Relaxed structures from a DFT study of these cases:
- N on Si's site with added H near the interface of pseudomorphic Si0.75Ge0.25 on Si(001)
- N on Si's site near the interface of pseudomorphic Si0.75Ge0.25 on Si(001)

They can include metastable forms and reference structures, such as a clean host or a free molecule. Learned potentials proposed many of the starting structures, and made any amorphous part.

A periodic cell (Ge30HNSi209, charge -1, net moment 1 μB), relaxed in HSE06:
241
Lattice="12.174 0 0 0 12.174 0 0 0 32.9198" pbc="T T T"
Si 7.917 0.59 0.682
Si 11.563 1.85 0.688
Si 3.034 3.028 0.707
Si 6.681 4.283 0.684
Ge 10.341 5.474 0.711
Si 1.82 6.678 0.693
Si 5.469 7.917 0.68
Ge 9.132 9.121 0.699
Ge 0.633 10.295 0.685
Si 4.267 11.557 0.71
Si 2.396 4.852 2.048
Si 6.11 6.114 2.038
Ge 0.015 0.015 2.077
Si 3.656 1.21 2.074
Ge 7.313 2.437 2.078
Si 10.968 3.631 2.099
Si 9.757 7.306 2.126
Si 1.224 8.461 2.107
Si 4.85 9.716 2.066
Si 8.482 10.96 2.07
Ge 4.242 5.518 3.407
Si 7.911 6.705 3.433
Si 6.678 10.306 3.419
Si 1.859 0.609 3.463
Si 5.468 1.79 3.451
Si 9.17 3.021 3.475
Si 0.597 4.279 3.455
Si 11.584 7.883 3.498
Si 3.037 9.116 3.454
Ge 10.313 11.549 3.487
Ge 4.853 3.652 4.832
Ge 8.532 4.872 4.849
Si 7.291 8.499 4.8
Si 10.978 9.705 4.848
Si 2.46 10.957 4.798
Si 6.105 12.126 4.77
Si 9.743 1.229 4.879
Ge 1.19 2.437 4.864
Si 0.005 6.062 4.883
Si 3.61 7.316 4.852
Si 4.286 11.567 6.127
Si 7.899 0.585 6.152
Si 3.023 3.065 6.245
Si 6.687 4.252 6.232
Si 1.831 6.665 6.249
Ge 5.479 7.867 6.235
Ge 9.131 9.072 6.219
Ge 0.636 10.374 6.236
Si 11.531 1.819 6.288
Si 10.368 5.442 6.27
Si 3.904 1.272 7.454
Si 7.056 2.305 7.467
Si 9.708 7.232 7.633
Si 1.225 8.499 7.595
Ge 4.915 9.803 7.611
Ge 8.57 10.989 7.627
Si 0.127 0.071 7.668
Si 10.83 3.599 7.668
Si 2.415 4.847 7.653
Si 6.043 6.009 7.651
N 5.49 1.749 8.052
Si 2.059 0.703 8.961
H 5.346 2.176 8.991
Si 8.893 2.943 8.971
Si 0.551 4.234 8.999
Si 7.876 6.64 8.985
Ge 11.555 7.913 9.007
Ge 3.029 9.153 9.014
Si 6.714 10.452 9.044
Si 10.442 11.607 9.02
Si 4.26 5.346 9.067
Ge 6.106 0.152 10.429
Si 9.704 1.212 10.369
Si 1.3 2.461 10.359
Si 8.424 4.813 10.357
Si 0.016 6.063 10.387
Ge 3.668 7.243 10.401
Ge 7.301 8.536 10.368
Si 10.964 9.776 10.41
Si 2.419 11.021 10.372
Si 4.884 3.569 10.507
Ge 11.598 1.803 11.714
Ge 10.29 5.491 11.715
Si 7.962 0.626 11.833
Si 3.034 3.101 11.817
Si 6.657 4.287 11.814
Si 1.806 6.673 11.793
Si 5.497 7.88 11.801
Si 9.135 9.175 11.774
Si 0.628 10.368 11.754
Ge 4.241 11.6 11.793
Si 7.334 2.472 13.148
Si 9.688 7.338 13.127
Si 1.245 8.539 13.111
Si 3.591 1.258 13.168
Ge 10.961 3.66 13.17
Si 2.423 4.888 13.192
Si 6.106 6.095 13.198
Ge 4.878 9.715 13.199
Si 8.54 10.97 13.179
Si 0.005 12.145 13.157
Si 1.816 0.578 14.529
Ge 5.475 1.84 14.531
Si 0.627 4.278 14.548
Si 4.26 5.496 14.543
Ge 11.552 7.955 14.495
Si 10.364 11.556 14.531
Si 9.101 3.083 14.551
Si 7.913 6.732 14.553
Si 3.013 9.105 14.562
Si 6.733 10.363 14.565
Ge 9.722 1.227 15.919
Ge 1.221 2.426 15.927
Si 4.871 3.692 15.928
Si 8.518 4.904 15.916
Ge 0.002 6.093 15.944
Si 3.652 7.302 15.925
Si 7.32 8.543 15.929
Si 10.953 9.773 15.932
Si 2.424 10.945 15.907
Si 6.082 12.161 15.929
Si 7.878 0.602 17.309
Si 11.555 1.834 17.328
Si 3.074 3.06 17.304
Si 6.698 4.285 17.281
Si 10.316 5.482 17.314
Si 1.857 6.707 17.319
Si 5.482 7.928 17.275
Si 9.136 9.146 17.294
Si 0.609 10.357 17.288
Si 4.248 11.559 17.273
Si 3.659 1.217 18.644
Si 7.296 2.45 18.646
Si 6.086 6.104 18.647
Si 4.865 9.744 18.645
Si -0.001 0.001 18.662
Si 10.945 3.663 18.67
Si 2.44 4.872 18.667
Si 9.734 7.319 18.66
Si 1.222 8.535 18.657
Si 8.517 10.961 18.663
Si 1.831 0.615 20.009
Si 5.478 1.831 20.011
Si 9.119 3.047 20.018
Si 0.606 4.269 20.017
Si 4.267 5.487 20.016
Si 7.907 6.709 20.015
Si 11.567 7.919 20.012
Si 3.046 9.14 20.016
Si 6.689 10.349 20.013
Si 10.345 11.568 20.018
Si 6.088 0.005 21.37
Si 9.735 1.221 21.375
Si 1.216 2.439 21.371
Si 4.87 3.657 21.372
Si 8.515 4.877 21.371
Si 0 6.094 21.375
Si 3.652 7.311 21.374
Si 7.297 8.528 21.378
Si 10.954 9.742 21.375
Si 2.437 10.965 21.373
Si 7.912 0.608 22.733
Si 11.564 1.829 22.73
Si 3.042 3.049 22.729
Si 6.694 4.263 22.733
Si 10.345 5.481 22.729
Si 1.826 6.702 22.733
Si 5.475 7.917 22.737
Si 9.128 9.133 22.733
Si 0.608 10.353 22.73
Si 4.262 11.572 22.731
Si 12.171 0.004 24.09
Si 3.65 1.223 24.089
Si 7.304 2.435 24.09
Si 10.955 3.655 24.089
Si 2.433 4.873 24.089
Si 6.085 6.088 24.092
Si 9.737 7.305 24.09
Si 1.216 8.527 24.091
Si 4.868 9.745 24.091
Si 8.52 10.958 24.094
Si 1.824 0.613 25.447
Si 5.477 1.826 25.448
Si 9.13 3.042 25.448
Si 0.607 4.263 25.448
Si 4.259 5.478 25.448
Si 7.913 6.693 25.45
Si 11.563 7.914 25.449
Si 3.042 9.135 25.448
Si 6.694 10.348 25.451
Si 10.347 11.568 25.451
Si 6.084 0 26.809
Si 9.738 1.219 26.812
Si 1.216 2.437 26.808
Si 4.868 3.65 26.807
Si 8.518 4.864 26.808
Si 12.172 6.088 26.808
Si 3.651 7.305 26.803
Si 7.305 8.52 26.806
Si 10.955 9.74 26.808
Si 2.434 10.961 26.807
Si 7.909 0.609 28.168
Si 11.566 1.828 28.17
Si 3.044 3.041 28.167
Si 6.691 4.255 28.168
Si 10.344 5.471 28.165
Si 1.828 6.695 28.163
Si 5.478 7.908 28.16
Si 9.129 9.132 28.166
Si 0.61 10.349 28.164
Si 4.258 11.566 28.17
Si 0.005 0 29.524
Si 3.651 1.218 29.532
Si 7.297 2.429 29.532
Si 10.954 3.65 29.534
Si 2.434 4.868 29.522
Si 6.076 6.08 29.522
Si 9.732 7.298 29.517
Si 1.222 8.522 29.52
Si 4.873 9.732 29.517
Si 8.521 10.959 29.527
Si 1.827 0.604 30.891
Si 5.473 1.823 30.901
Si 9.123 3.036 30.889
Si 0.614 4.259 30.885
Si 4.253 5.472 30.89
Si 7.902 6.692 30.873
Si 11.564 7.903 30.863
Si 3.055 9.12 30.88
Si 6.692 10.348 30.881
Si 10.353 11.57 30.88
Si 1.218 2.433 32.249
Si 8.493 4.865 32.232
Si 0.013 6.094 32.233
Si 7.279 8.511 32.229
Si 10.96 9.728 32.207
Si 2.475 10.952 32.233
Si 9.742 1.214 32.254
Si 4.855 3.65 32.261
Si 3.644 7.295 32.253
Si 6.085 12.165 32.256

A periodic cell (Ge30HNSi209, charge -2), relaxed in HSE06:
241
Lattice="12.174 0 0 0 12.174 0 0 0 32.9198" pbc="T T T"
Si 7.894 0.626 0.703
Si 11.542 1.872 0.72
Si 3.016 3.058 0.73
Si 6.661 4.31 0.708
Ge 10.316 5.494 0.736
Si 1.805 6.723 0.731
Si 5.448 7.955 0.718
Ge 9.099 9.163 0.734
Ge 0.59 10.341 0.732
Si 4.246 11.59 0.733
Si 3.634 1.24 2.102
Ge 7.284 2.465 2.11
Si 10.931 3.648 2.131
Si 2.376 4.885 2.073
Si 6.087 6.142 2.065
Si 9.724 7.335 2.141
Si 4.834 9.765 2.106
Si 8.448 11.012 2.11
Ge 12.131 0.052 2.152
Si 1.212 8.518 2.151
Ge 4.22 5.548 3.442
Si 1.838 0.638 3.496
Si 5.438 1.82 3.489
Si 9.133 3.04 3.522
Si 0.566 4.31 3.467
Si 7.886 6.737 3.463
Si 11.546 7.928 3.503
Si 3.025 9.198 3.511
Si 6.646 10.389 3.473
Ge 10.227 11.626 3.586
Si 7.285 8.561 4.8
Si 6.078 0.028 4.868
Ge 1.147 2.464 4.874
Ge 4.824 3.676 4.873
Ge 8.494 4.894 4.88
Si 12.136 6.102 4.876
Si 3.598 7.37 4.866
Si 10.944 9.742 4.867
Si 2.481 11.046 4.898
Si 9.585 1.288 5.03
Si 1.788 6.72 6.223
Ge 5.469 7.977 6.224
Ge 9.105 9.125 6.249
Ge 0.611 10.401 6.244
Si 11.491 1.837 6.299
Si 2.97 3.095 6.264
Si 6.646 4.296 6.276
Si 10.348 5.464 6.284
Si 4.285 11.729 6.29
Si 7.695 0.774 6.41
Si 2.368 4.911 7.609
Si 6.041 6.12 7.598
Si 9.693 7.259 7.641
Si 1.207 8.526 7.597
Si 0.06 0.071 7.671
Si 3.808 1.444 7.681
Si 10.858 3.621 7.68
Ge 4.928 9.873 7.655
Ge 8.508 11.037 7.657
Si 6.831 2.604 7.885
N 5.137 2.301 8.469
Si 4.235 5.449 8.938
Si 1.95 0.675 8.99
Si 8.981 2.942 9.011
Si 0.567 4.241 8.998
Si 7.879 6.618 8.987
Ge 11.554 7.91 9.011
Ge 3.029 9.159 9.003
Si 10.409 11.592 9.032
H 6.553 3.876 9.06
Si 6.725 10.445 9.127
Si 5.081 3.47 9.879
Ge 6.159 0.261 10.332
Si 9.723 1.185 10.402
Si 1.27 2.444 10.362
Si 8.479 4.796 10.361
Si 0.033 6.059 10.383
Ge 3.673 7.252 10.396
Ge 7.323 8.498 10.374
Si 10.973 9.764 10.415
Si 2.444 11.009 10.388
Si 3.231 2.981 11.536
Ge 11.607 1.767 11.734
Si 6.646 4.117 11.662
Ge 10.324 5.477 11.722
Ge 4.351 11.553 11.727
Si 7.98 0.529 11.833
Si 1.837 6.633 11.78
Si 5.524 7.818 11.794
Si 9.158 9.134 11.781
Si 0.653 10.332 11.753
Si 2.554 4.764 13.023
Si 3.648 1.214 13.07
Si 7.367 2.4 13.106
Si 6.106 5.954 13.099
Si 9.718 7.304 13.129
Si 1.27 8.495 13.106
Ge 10.987 3.631 13.164
Ge 4.905 9.671 13.17
Si 8.585 10.92 13.195
Si 0.04 12.108 13.16
Si 0.733 4.21 14.443
Si 1.88 0.553 14.477
Ge 5.498 1.796 14.488
Si 9.118 3.044 14.524
Si 4.284 5.43 14.489
Si 7.909 6.646 14.485
Ge 11.582 7.917 14.494
Si 3.047 9.068 14.543
Si 6.756 10.313 14.549
Si 10.404 11.508 14.537
Ge 9.746 1.192 15.898
Ge 1.265 2.386 15.887
Si 4.897 3.644 15.896
Si 8.539 4.859 15.89
Ge 0.077 6.022 15.876
Si 3.678 7.247 15.883
Si 7.332 8.47 15.882
Si 10.989 9.73 15.935
Si 2.46 10.917 15.877
Si 6.102 12.123 15.902
Si 5.501 7.88 17.247
Si 7.897 0.568 17.285
Si 11.588 1.806 17.295
Si 3.102 3.027 17.283
Si 6.718 4.248 17.259
Si 10.367 5.436 17.257
Si 1.89 6.667 17.292
Si 9.149 9.091 17.26
Si 0.648 10.331 17.273
Si 4.274 11.527 17.257
Si 3.68 1.186 18.63
Si 7.314 2.416 18.629
Si 10.971 3.63 18.644
Si 6.106 6.066 18.629
Si 9.771 7.272 18.622
Si 1.254 8.501 18.634
Si 4.886 9.704 18.621
Si 8.531 10.918 18.632
Si 0.023 12.15 18.641
Si 2.465 4.838 18.651
Si 1.847 0.594 19.998
Si 5.495 1.806 20
Si 9.139 3.022 19.997
Si 0.624 4.245 20.002
Si 4.286 5.46 20.006
Si 7.935 6.677 19.988
Si 11.59 7.895 19.989
Si 3.068 9.111 20.002
Si 6.705 10.32 19.995
Si 10.359 11.541 19.991
Si 9.748 1.195 21.357
Si 1.229 2.418 21.362
Si 4.883 3.633 21.366
Si 8.531 4.852 21.358
Si 0.015 6.074 21.362
Si 3.669 7.287 21.367
Si 7.318 8.5 21.359
Si 10.969 9.719 21.356
Si 2.452 10.942 21.36
Si 6.101 12.153 21.358
Si 7.922 0.594 22.723
Si 11.571 1.814 22.721
Si 3.05 3.036 22.725
Si 6.706 4.249 22.727
Si 10.356 5.469 22.721
Si 1.836 6.688 22.727
Si 5.491 7.901 22.727
Si 9.14 9.119 22.722
Si 0.618 10.339 22.72
Si 4.272 11.557 22.725
Si 3.656 1.21 24.087
Si 7.31 2.422 24.087
Si 10.96 3.643 24.084
Si 2.438 4.862 24.089
Si 6.093 6.076 24.091
Si 9.743 7.294 24.087
Si 1.221 8.516 24.087
Si 4.876 9.731 24.087
Si 8.528 10.946 24.089
Si 0.003 12.165 24.085
Si 1.825 0.609 25.449
Si 5.479 1.824 25.449
Si 9.132 3.04 25.45
Si 3.045 9.132 25.448
Si 0.608 4.261 25.45
Si 4.261 5.476 25.451
Si 7.915 6.692 25.453
Si 11.565 7.912 25.45
Si 6.697 10.345 25.451
Si 10.349 11.565 25.452
Si 6.081 -0.001 26.814
Si 9.737 1.219 26.817
Si 1.214 2.437 26.814
Si 4.866 3.65 26.813
Si 8.517 4.865 26.815
Si 12.169 6.088 26.815
Si 3.647 7.305 26.81
Si 7.301 8.521 26.814
Si 10.953 9.74 26.815
Si 2.431 10.959 26.812
Si 7.903 0.617 28.176
Si 11.561 1.838 28.181
Si 3.037 3.052 28.178
Si 6.685 4.265 28.179
Si 10.338 5.482 28.177
Si 1.82 6.705 28.176
Si 5.468 7.919 28.173
Si 9.123 9.14 28.177
Si 0.604 10.356 28.175
Si 4.251 11.575 28.178
Si 12.168 0.01 29.539
Si 3.64 1.229 29.546
Si 7.289 2.44 29.544
Si 2.425 4.88 29.54
Si 6.066 6.094 29.538
Si 9.721 7.31 29.535
Si 1.208 8.533 29.54
Si 4.856 9.746 29.535
Si 8.51 10.97 29.541
Si 10.947 3.664 29.55
Si 1.812 0.625 30.91
Si 5.46 1.844 30.915
Si 9.112 3.055 30.905
Si 0.602 4.282 30.911
Si 4.24 5.496 30.912
Si 7.886 6.714 30.895
Si 11.546 7.923 30.89
Si 3.033 9.145 30.907
Si 6.675 10.368 30.897
Si 10.337 11.589 30.898
Si 8.474 4.884 32.249
Si 10.934 9.751 32.237
Si 6.068 0.014 32.273
Si 9.727 1.235 32.275
Si 1.2 2.453 32.276
Si 4.839 3.671 32.281
Si 12.173 6.118 32.267
Si 3.629 7.323 32.281
Si 7.256 8.538 32.254
Si 2.444 10.98 32.268

A periodic cell (Ge30HNSi209, charge -2), relaxed in HSE06:
241
Lattice="12.174 0 0 0 12.174 0 0 0 32.9198" pbc="T T T"
Si 7.941 0.597 0.676
Si 11.583 1.854 0.701
Si 3.052 3.037 0.709
Si 6.702 4.293 0.68
Ge 10.364 5.473 0.727
Si 1.836 6.696 0.704
Si 5.488 7.939 0.668
Ge 9.161 9.12 0.69
Ge 0.647 10.309 0.702
Si 4.284 11.566 0.712
Si 2.41 4.862 2.049
Si 6.14 6.141 2.017
Ge 0.033 0.028 2.106
Si 3.678 1.22 2.076
Ge 7.343 2.447 2.07
Si 10.998 3.63 2.123
Si 9.77 7.31 2.134
Si 1.254 8.483 2.128
Si 4.868 9.726 2.069
Si 8.524 10.963 2.052
Si 5.5 1.801 3.438
Ge 4.266 5.566 3.367
Si 7.924 6.703 3.445
Si 6.726 10.304 3.382
Si 1.891 0.623 3.482
Si 9.188 3.023 3.49
Si 0.635 4.269 3.486
Si 11.601 7.893 3.498
Si 3.062 9.159 3.489
Ge 10.321 11.565 3.513
Si 6.186 12.122 4.719
Ge 4.896 3.71 4.762
Si 7.312 8.512 4.794
Si 9.747 1.244 4.92
Ge 1.262 2.437 4.919
Ge 8.525 4.862 4.871
Si 0.009 6.066 4.88
Si 3.622 7.329 4.851
Si 11.014 9.716 4.854
Si 2.534 11.016 4.855
Si 4.419 11.657 6.134
Si 7.882 0.621 6.198
Si 3.155 3.096 6.237
Si 1.828 6.673 6.243
Ge 5.485 7.902 6.229
Ge 9.155 9.083 6.215
Ge 0.667 10.407 6.25
Si 11.56 1.816 6.309
Si 6.684 4.19 6.255
Si 10.372 5.438 6.27
Si 4.358 1.464 7.442
Si 6.843 2.225 7.576
Si 2.394 4.839 7.63
Si 6.057 6.017 7.609
Si 9.707 7.23 7.627
Si 1.221 8.506 7.592
Ge 4.928 9.839 7.62
Ge 8.552 10.976 7.633
Si 0.128 0.076 7.714
Si 10.797 3.587 7.67
N 3.512 1.098 8.806
Si 8.825 2.906 8.954
Si 0.522 4.224 8.997
Si 4.218 5.464 8.997
Si 7.873 6.619 8.975
Ge 11.546 7.92 9.005
Ge 3.008 9.203 9.007
Si 10.422 11.603 9.023
Si 6.723 10.418 9.076
Si 1.953 0.675 9.182
H 5.33 2.603 9.711
Ge 6.064 0.293 10.136
Si 8.41 4.787 10.336
Si 9.638 1.188 10.375
Si 1.155 2.471 10.43
Si 0 6.062 10.373
Ge 3.64 7.304 10.402
Ge 7.293 8.493 10.364
Si 10.933 9.767 10.417
Si 4.798 3.752 10.486
Si 2.335 10.962 10.473
Ge 10.273 5.476 11.704
Ge 4.299 11.623 11.666
Si 7.849 0.557 11.755
Ge 11.487 1.805 11.764
Si 2.976 3.068 11.795
Si 6.65 4.293 11.817
Si 1.785 6.672 11.788
Si 5.483 7.887 11.807
Si 9.109 9.157 11.777
Si 0.564 10.304 11.819
Si 3.593 1.218 13.117
Si 7.298 2.422 13.104
Si 9.668 7.322 13.122
Ge 10.899 3.663 13.202
Si 2.415 4.878 13.173
Si 6.075 6.095 13.2
Si 1.206 8.497 13.155
Ge 4.862 9.762 13.155
Si 8.505 10.97 13.161
Si 12.136 12.131 13.165
Si 1.806 0.566 14.494
Ge 5.446 1.831 14.511
Si 9.035 3.07 14.547
Si 0.61 4.262 14.532
Si 4.236 5.488 14.546
Si 7.892 6.718 14.548
Ge 11.517 7.918 14.522
Si 3.014 9.109 14.539
Si 10.324 11.54 14.529
Si 6.712 10.35 14.555
Ge 9.692 1.218 15.911
Ge 1.212 2.408 15.906
Si 4.851 3.678 15.92
Si 8.481 4.889 15.919
Si 3.638 7.307 15.915
Si 7.3 8.533 15.921
Si 10.927 9.761 15.931
Si 2.408 10.939 15.889
Si 6.063 12.154 15.915
Ge 12.161 6.062 15.953
Si 7.854 0.594 17.305
Si 11.538 1.824 17.309
Si 3.055 3.051 17.296
Si 6.669 4.278 17.286
Si 10.295 5.456 17.31
Si 1.845 6.703 17.313
Si 5.467 7.919 17.273
Si 9.115 9.132 17.292
Si 0.593 10.35 17.275
Si 4.231 11.554 17.262
Si 3.646 1.21 18.637
Si 7.28 2.442 18.645
Si 6.068 6.098 18.649
Si 1.21 8.532 18.649
Si 4.852 9.741 18.637
Si 12.159 12.168 18.648
Si 10.932 3.645 18.666
Si 2.43 4.867 18.66
Si 9.722 7.304 18.652
Si 8.499 10.952 18.657
Si 1.817 0.61 20
Si 5.463 1.824 20.008
Si 9.107 3.035 20.015
Si 0.595 4.263 20.01
Si 4.253 5.481 20.017
Si 7.896 6.7 20.012
Si 11.556 7.912 20.004
Si 3.035 9.135 20.009
Si 6.675 10.343 20.01
Si 10.333 11.561 20.009
Si 6.079 0 21.368
Si 9.727 1.212 21.372
Si 1.209 2.434 21.364
Si 4.862 3.651 21.371
Si 8.51 4.87 21.368
Si 12.167 6.09 21.369
Si 3.643 7.309 21.372
Si 7.29 8.523 21.374
Si 10.947 9.737 21.367
Si 2.429 10.962 21.367
Si 7.905 0.603 22.731
Si 11.558 1.826 22.725
Si 3.035 3.045 22.727
Si 6.69 4.258 22.73
Si 10.341 5.478 22.725
Si 1.819 6.699 22.73
Si 5.469 7.912 22.733
Si 9.122 9.13 22.729
Si 0.602 10.349 22.724
Si 4.254 11.568 22.729
Si 12.17 0.002 24.086
Si 3.649 1.221 24.087
Si 7.303 2.433 24.089
Si 10.955 3.654 24.085
Si 2.432 4.871 24.087
Si 6.085 6.085 24.09
Si 9.736 7.304 24.087
Si 1.214 8.526 24.088
Si 4.867 9.742 24.088
Si 8.519 10.956 24.092
Si 1.824 0.611 25.445
Si 5.477 1.825 25.447
Si 9.131 3.043 25.446
Si 0.608 4.263 25.446
Si 4.261 5.476 25.446
Si 7.913 6.693 25.448
Si 11.563 7.915 25.446
Si 3.042 9.133 25.446
Si 6.693 10.347 25.45
Si 10.348 11.568 25.449
Si 6.089 0.001 26.809
Si 9.745 1.223 26.81
Si 1.221 2.438 26.807
Si 4.873 3.651 26.807
Si 8.524 4.866 26.808
Si 0.003 6.089 26.806
Si 3.657 7.305 26.801
Si 7.309 8.522 26.806
Si 10.961 9.742 26.806
Si 2.439 10.961 26.805
Si 7.917 0.614 28.166
Si 11.574 1.832 28.171
Si 3.05 3.043 28.168
Si 6.698 4.257 28.169
Si 10.352 5.475 28.165
Si 1.835 6.696 28.161
Si 5.484 7.91 28.161
Si 9.136 9.136 28.165
Si 0.617 10.35 28.163
Si 4.264 11.568 28.17
Si 0.018 0.004 29.524
Si 3.661 1.222 29.534
Si 7.309 2.434 29.534
Si 10.968 3.657 29.535
Si 2.444 4.872 29.524
Si 6.089 6.084 29.524
Si 9.744 7.305 29.516
Si 1.235 8.524 29.518
Si 4.883 9.737 29.518
Si 8.536 10.967 29.525
Si 1.838 0.609 30.894
Si 5.485 1.829 30.902
Si 9.14 3.042 30.89
Si 0.626 4.267 30.893
Si 4.265 5.477 30.89
Si 7.917 6.698 30.875
Si 11.58 7.906 30.862
Si 3.064 9.126 30.883
Si 6.707 10.359 30.875
Si 10.369 11.574 30.882
Si 8.517 4.873 32.235
Si 0.029 6.105 32.242
Si 7.299 8.527 32.221
Si 10.986 9.731 32.206
Si 2.487 10.959 32.24
Si 9.766 1.221 32.255
Si 1.233 2.439 32.256
Si 4.871 3.658 32.262
Si 3.659 7.301 32.255
Si 6.103 12.172 32.256
